Compound, Case, Method, Remark, ΔEB(Bi 4f) relative to Bi_Si (q = +1) [eV]
Si, "defect pair of substitutional Bi and substitutional Bi, charge 0, atom: Bi with 3 Si at 2.64 to 2.65 Å and 1 Bi at 3.19 Å, part of the defect", PBEsol ΔSCF on r2SCAN geometries, "such values missed their lab check, which had only other elements; one k-point can split like atoms by about 0.3 eV; the frozen core may make Bi's shifts too large", -0.86